DFT results

crystal & system & functional & remark & BE relative to a free NH$_{2}$ radical (positive = bound), charge state 0 initial and final [eV] & E$_{bind}$ (> 0 for bound) with respect to free NH$_{2}$•, E$_{F}$ at VBM(Si) [eV] & energy released on binding a free NH$_{2}$ radical, Fermi level at the middle of the Si band gap [eV] & binding energy (positive if bound) relative to a free NH$_{2}$ radical, Fermi level at the CBM of Si [eV] \\
\hline
a Si dangling bond (backed by three Si) with added NH2 near the interface of Si2N2O on Si(001) & 1.0 Å into the Si from interface 2 & HISS & one site in one model; the site was built around H, so may be tight; a lower structure may be missing; the passivant also bonds to other atoms; its depth differs with its charge; not checked against measurements & 3.16 & 3.07 & 3.16 & 3.01 \\